{"formula": "anatase TiO₂", "sg": "I4₁/amd", "case": "biaxially strained by +2.4% in the (001) plane", "xc": "BLYP", "calculated max. energy gap near EF [eV]": 1.885, "calculated energy gap between occupied and unoccupied states [eV]": 1.885, "observed": "unstrained TiO2 (anatase, I41/amd): band gap 3.23 eV"}